Crystal & Space group & System & Theory & Remark & Result & measured \\
\hline
VH4O2ICl & Cm & - & HSE06 & not the ground state & magnetic moment 0.33 μB per atom & - \\
Cu2CdSiS2Te2 & C2 & substitutional As impurity at the Te site (As_Te), on 1 of 8 sublattice sites & vdW-DF2 & - & calculated widest gap near the Fermi level 0.609 eV; calculated gap between filled and empty levels 0.000 eV & - \\
K2CdCl4 & C2/m & (100) surface, 5.7 Å film & HISS & - & calculated band gap 5.70 eV & - \\
ScZrBi & P4/nmm & (100) facet, 10.6 Å thick layer & SCAN+rVV10 & - & work function 3.82 eV & - \\
Cu17In2 & R-3m & substitutional Li impurity at the Cu site (Li_Cu) (14-fold site), on 1 of 34 sublattice sites & r²SCAN & - & lattice constant a 8.305 Å; lattice constant c 12.39 Å; mean distance from the doped site to its 14 nearest neighbours 2.716 Å; change in volume per atom 0.338 % & - \\
Sc4O5 & I4/m & neutral O-site vacancy (V_O) (5-fold site), Sc-rich case, periodic cell with 36 atoms & MACE-MPA-0 (machine-learned potential) & - & formation energy 0.36 eV & - \\
Hf3ZrO & P1 & substitutional P impurity at the O site (P_O) (next to 5 Hf and 1 Zr), on 1 of 6 sublattice sites & LDA & - & density of states within about 0.4 eV of the Fermi level 0.716 states/eV per atom & - \\
Nb2Co2SiGe & P-4m2 & - & r²SCAN & doubtful & hole mass (harmonic mean over directions) 0.572 m_e & - \\
SrCaRhAgN & Pmmm & - & optB86b-vdW & doubtful: it includes the strain energy of another functional's geometry & energy of mixing from Ca2RhAgN and Sr2RhAgN in the P4/mmm structure 16.23 meV/atom & - \\
Au2GeBi2 & P-1 & (010) facet, 12.0 Å thick layer & vdW-DF3-opt1 & - & work function 4.32 eV & - \\
Fe2SnBiO6 & R3 & Ru substituting for Fe (3-fold site), 1 in 8 & BEEF-vdW & not the ground state & density of states within about 0.4 eV of the Fermi level 0.458 states/eV per atom; spin polarisation near the Fermi level -85.02 %; net spin moment of the cell 32 μB; largest spin moment on one atom 3.852 μB & - \\
Sc5In3C4S4 & Cm & - & PET-OMat-S (machine-learned potential) & - & bulk modulus 115 GPa & - \\
CaPd4P2 & P42/mnm & substitutional La impurity at the Ca site (La_Ca), on 1 of 4 sublattice sites & r²SCAN & - & substitution energy -0.75 eV & - \\
Zr8Bi & I4/mmm & (001) facet, 8.4 Å thick layer & GGA-PBEsol & - & density of states within about 0.2 eV of the Fermi level 1.572 states/eV per atom & - \\
Ta5V4Mo & Cm & - & GGA-PBEsol & - & volume 15.5 Å³ per atom & - \\
chalcopyrite CuGaSe2 & I-42d & Ir substituting for Ga, 1 in 8 & LDA & - & calculated widest gap near the Fermi level 0.217 eV; calculated gap between filled and empty levels 0.000 eV & undoped CuGaSe2 (chalcopyrite, I-42d): band gap 1.68 eV \\